First-principles data

Task: estimate the RPBE on r2SCAN+rVV10 geometries result for single Au atom on freestanding 1H-WSe2 monolayer with two adjacent Se vacancies in the top Se layer (remark: the same calculation in r2SCAN+rVV10 missed its lab check).
Answer: binding energy at the most stable site, relative to the free atom (positive = bound) 1.97 eV, transition-state energy relative to the isolated atom, for passage through the sheet 2.43 eV, energy change from an adatom on the pristine sheet to the most stable site -1.71 eV and E_TS for penetration vs. adatom on the pristine sheet 2.69 eV

Q: What does ωB97M-V/SMD//B3LYP-D4 give for the aqueous reaction CH3COOH + Ga(OH)2(AsH2)(H2O) → Ga(OH)2(OC(O)(CH3))(H2O) + AsH3 (undissociated species, c = 1 mol/L, pure H2O as implicit solvent only) (remark: checked against only a few measurements)?
A: The Gibbs free energy of reaction at 25 °C is -17.9 kJ mol⁻¹ and the ΔE_elec of reaction is -18.3 kJ mol⁻¹.

Q: What does scalar-relativistic LDA give for the Cu–Ta pair (neutral atoms, isolated) (state: lowest found, energy reference: free atoms) (remark: not checked against measurements; lacks spin-orbit coupling, which matters here)?
A: The interaction potential at an internuclear distance of 1.6 Å is 5.358 eV, the interaction potential at an internuclear distance of 1.8 Å is 0.142 eV, the interaction potential at an internuclear distance of 2 Å is -1.947 eV and the interaction potential at an internuclear distance of 2.2 Å is -2.643 eV.

Task: estimate the r²SCAN result for the oxygen–hydrogen complex (O_i–H_i) in beta-Si3N4 (total magnetization (μB): 1 for q = 0, 0 for q = -1, metastable minimum for q = -1) (remark: one charge is never the lowest (negative U); such barriers missed their lab check, and real ones can be far lower).
Answer: classical electron trapping barrier from configuration-coordinate potential energy curves, defect charge 0 before capture 2.11 eV

Q: What does rev-vdW-DF2//r2SCAN+rVV10 give for the reaction [C4H9S]* + HfCp(NMe2)3 → NMe2* + [C4H9S]Hf(C5H5)(NMe2)2 (HfCp(NMe2)3 = (cyclopentadienyl)tris(dimethylamido)hafnium) at a full inhibitor layer of butanethiol (bound by BuSH → C4H9S* + ½ H2; 6.1 per nm²), less one molecule per cell, on clean copper (111) surface (1.48 nm² surface unit cell) (remark: not checked against measurements; a surface atom is drawn up, over an unknown barrier; an inhibitor lifts off the surface, over an unknown barrier; from a constrained structure, not a true saddle)?
A: The ΔE‡ relative to the separated reactants is 2.64 eV and the barrier height measured from the adsorbed state is 3.28 eV.

Q: What does optB86b-vdW give for AbA BcB-stacked Janus bilayer WSSe (S-W-Se/Se-W-S) (stacking notation starts at the bottom, capitals mark anions) (remark: not checked against measurements)?
A: The VBM relative to the vacuum level above is -5.868 eV and the E_CBM − E_vac (top side) is -4.417 eV.

Task: estimate the r²SCAN result for a Zn atom (bonded to 4 O; 2.12 Å from the defect) at an O vacancy (charge +2; the missing O was bonded to 1 Ga and 3 Zn; nearest metals Zn at 2.1 Å, Zn at 2.2 Å, Zn at 2.3 Å, Ga at 2.4 Å and Zn at 3.5 Å) in a-GaZnO (Ga:Zn = 1:5) (remark: such values missed their lab check; a learned potential made the glass; includes a lasting rearrangement of the glass).
Answer: C_Q (e²qQ/h) of ⁶⁷Zn 35.2 MHz and asymmetry η_Q of the quadrupole coupling tensor 0.60

Q: What does LAK on r2SCAN geometries give for a Ga atom (bonded to 4 O at 1.80 to 1.86 Å) in amorphous In-Ga-Zn oxide (In:Ga:Zn = 1:4:1) (defect-free, quenched sample 1) (remark: such values missed their lab check; a learned potential made the glass)?
A: The ⁷¹Ga quadrupolar coupling constant C_Q is 11.5 MHz.